Calculated properties

HSE06 hybrid DFT run on HfIrRhSn (I-4m2, no. 119), Fe substituting for Ir, dopant: Fe, 20% (remark: doubtful: the average over energy may be far from the value at the Fermi level itself, and can even change the other way) finished: density of states within about 0.4 eV of the Fermi level = 0.173 states/eV per atom
HSE06 hybrid DFT run on HfIn2 (Cmmm, no. 65), (010) surface, film 13.5 angstroms in thickness finished: theoretical band gap = 0.00 eV
r²SCAN+rVV10 run on β-FeSi2 finished: formation energy = -0.31 eV per atom [experiment: formation enthalpy = -19.4 kcal/mol (β-lebeauite, 298 K)]
DFT-LDA run on Sc2SiTe (R-3m), (10-10) surface, 6.8 Å film finished: density of states within about 0.2 eV of the Fermi level = 0.882 states/eV per atom
DFT-LDA run on Cr2V (I4/mmm, no. 139), (001) surface, film 17.2 angstroms in thickness finished: net magnetic moment = 0.29 μB per atom
r²SCAN+SOC run on InPd3 (Pm-3m, no. 221) finished: density of states within about 0.4 eV of the Fermi level = 0.707 states/eV per atom
r2SCAN meta-GGA run on Se3V2, neutral missing Se atom (site 1 of 3) in a sheet, simulation box of 30 atoms finished: height between the outermost atoms = 4.420 Å, mean outward shift of the defect site's first shell of neighbours = -0.028 Å, largest shift of a host atom = 0.157 Å
HSE06 hybrid DFT run on Mo3TaTi (Fmm2, no. 42), (010) surface, film 4.5 angstroms in thickness finished: work function = 4.65 eV
r2SCAN meta-GGA run on Sc2In3GaN6 (C2/m), neutral N vacancy (next to 1 Ga, 4 In and 1 Sc), 36-atom cell, from the pure elements finished: formation energy = 2.18 eV
HSE06 hybrid DFT run on FNbO3Rb2 (I4mm, no. 107), (100) surface, film 10.0 angstroms in thickness finished: electron affinity = 2.54 eV
MACE-MPA-0 (machine-learned potential) run on rock-salt AsIn, Sn substituting for In, substitution level 1/16 finished: substitution energy = -0.06 eV
SevenNet-0 (machine-learned potential) run on GeMoPt2Si2 (Pmc21, no. 26) (remark: without LO-TO splitting) finished: highest zone-center phonon frequency = 360 cm⁻¹